Calculated properties

[LAK on r²SCAN geometries] amorphous phase of In-Ga-Zn-O with 1:1:2 cation stoichiometry, H atom (neighbours Zn at 1.67 Å (which has 4 O), Zn at 1.71 Å (4 O); nearest O at 2.35 and 2.45 Å) at interstitial H (charge 0; as H on metal; nearest metals Zn at 1.7 Å, Zn at 1.7 Å, Ga at 2.7 Å, Zn at 3.1 Å and In at 3.2 Å) (remark: a learned potential made the glass; the structure isn't a minimum in HSE06; this form is never the stable one in HSE06): isotropic part of the ¹H hyperfine tensor = 551 MHz, ¹H hyperfine interaction along the principal axis of weakest coupling = 550 MHz, A_mid(¹H) (hyperfine principal value of intermediate magnitude) = 551 MHz, ¹H HFCC (largest-magnitude principal component) = 552 MHz
[B3LYP-D4/C-PCM] aqueous oxidation of the Si-As bond of Si(OH)3-AsH2 (a cluster model of arsenic-doped silicon) by H2O2, 1 M etchant, +3 explicit H2O, multi-step oxidation (remark: this method missed its lab check): free energy difference at 25 °C between the two points that fix the ωB97M-V barrier (upper minus lower) = 85.4 kJ/mol
[RPBE on r²SCAN+rVV10 geometries] one Ti atom on free-standing monolayer h-BN with a single B vacancy, at 6% biaxial tension (remark: the same calculation in r2SCAN+rVV10 missed its lab check): binding energy at the most stable site, relative to the free atom (positive = bound) = 11.49 eV, transition-state energy for penetration relative to the free atom = -11.16 eV
[rev-vdW-DF2] clean Co(0001), ordered monolayer of the phosphonic acid C12H27O3P (R-PO(OH)2 → RPO3* + H2, R = dodecyl), coverage 3.81 molecules nm⁻², 1 per surface cell (remark: this kind of calculation missed its lab check): monolayer thickness (top atom of the uncoated surface to top atom of the molecules, excluding H) = 13.8 angstrom
[optB88-vdW//rev-vdW-DF2] on W(110), the step W(N(CH3)2)(a) → W(a) + N(CH3)2(a) (remark: the same calculation in rev-vdW-DF2 missed its lab check): intrinsic activation energy of the surface step, from the adsorbed reactant = 0.58 eV
[DD-PBE0 on HSE06 geometries] zinc oxide (ZnO), N–vacancy complex (N(O)–V(Zn)), charge -2, spin 1/2, about Cs symmetry, nucleus: O with 3 Zn at 1.88 Å, 3.64 Å from the atom with the most spin: a_iso(¹⁷O) = -1.18 MHz, ¹⁷O dipolar hyperfine coupling T (A∥ = a_iso + 2T) = -0.84 MHz, oxygen-17 quadrupole coupling constant (QCC) = 4.39 MHz, Voronoi atomic spin population ρ = 0.004 electrons
[ωB97M-V/SMD//B3LYP-D4] Si(CH3)(OH)2–OSi(OH)3 + H3PO4 (aqueous Si–O cleavage, low-k organosilicate cluster model), 3 added explicit waters, c(etchant) = 1 mol/L, along the associative path (remark: this method missed its lab check): electronic energy ΔE of the prereaction complex referenced to the free reactants = -65.7 kJ/mol, electronic energy of the Si–O bond-forming first transition state with respect to the separated reactants = 1.1 kJ/mol, relative electronic energy of the adduct intermediate (separated reactants set to zero) = -1.8 kJ/mol, ΔE(TS2, Si–O cleavage + H transfer) vs. separated reactants = 13.7 kJ/mol, electronic energy of the post-reaction complex with respect to the separated reactants = -58.3 kJ/mol
[HSE06 on r²SCAN geometries] silicon (Si) in Fd-3m, No. 227, Ti_i at the Lomer dislocation, Burgers vector 1/2⟨110⟩, line along ⟨110⟩, glide plane (001), core structure: 5/7 ring, one defect per 15.4 Å of line (remark: the same calculation in r2SCAN missed its lab check; the clean core has a lower form, which was corrected for; the crystal between the cell's cores is strongly sheared): E_b to the dislocation (q = +1, E_b > 0 attractive) = 0.23 eV, E_b to the dislocation (q = 0, E_b > 0 attractive) = 0.70 eV
[r²SCAN+rVV10 on r²SCAN geometries] excess Co atom in non-crystalline HfO2, q = +1, E_F = E_g/2 above the VBM, average of the lowest-energy sites of all cells (remark: not checked against measurements; a learned potential made the glass): formation energy with μ_Co = E(bulk Co) = 0.92 eV, solution energy (atomic Co reference) = -3.97 eV
[HISS] H_i in a-In2O3, number of atoms: 180, sample index: 2, Fermi level: CBM, reference: ½H2 (remark: a learned potential made the glass; the activation energy is too high, to judge by measurements): sum of the lowest formation energy and the long-range migration barrier, charge +1 = 0.01 eV
[PBEsol on rescaled r²SCAN geometries] TiC in Fm-3m, interstitial B, most stable site, B next to 4 C and 4 Ti, B taken from α-rhombohedral B (remark: not checked against measurements): solution energy without ZPE correction = 1.71 eV
[rev-vdW-DF2//r²SCAN+rVV10] HCl on 4H-polytype SiC(0001) whose top Si atoms each carry one OH, associative (non-dissociative) adsorption at 1.02 nm⁻² (remark: not checked against measurements; an idealized termination): adsorption energy, defined as E(adsorbate/surface) − E(surface) − E(free adsorbate) = -0.29 eV
[LAK on r²SCAN geometries] amorphous InGaZnO4 (a-InGaZnO4), O atom (bonded to 2 In, 1 Ga and 1 Zn; 2.91 Å from the defect) at interstitial H (charge -1; as H on metal; nearest metals Ga at 1.6 Å, Ga at 2.1 Å, Zn at 3.3 Å, In at 3.3 Å and Ga at 3.3 Å) (remark: such values missed their lab check; a learned potential made the glass; usually not the lowest form at this charge): oxygen-17 quadrupolar coupling C_Q = 1.34 MHz
[r²SCAN with spin–orbit coupling + Boltzmann transport with a constant relaxation time] half-Heusler NiZnSb, after r2SCAN structural relaxation (remark: the same calculation in r2SCAN missed its lab check on Hall coefficients for a constant mean free path): ordinary Hall coefficient for ω_cτ ≪ 1 at 295 K (R_H < 0 for electrons) = 1.32 ×10⁻¹⁰ m³/C
[PBE0-D3(BJ)//ωB97X-D3(BJ)] gas-phase dissociation BMe3(OH2) → BMe2(OH2) + CH3 (remark: not checked against measurements): D_0 = 4.11 eV
[r²SCAN-D4//ωB97X-D3(BJ)] the gas-phase dissociative ionization e⁻ + Si(OMe)2 → Si(OMe)⁺ + OCH3 + 2 e⁻ (remark: not checked against measurements): reaction threshold energy from thermochemistry at 0 K = 10.90 eV